Computed values

BaYCuSe3 [P2_1/m] by DFT-PBEsol => CBM effective mass 0.47 m_0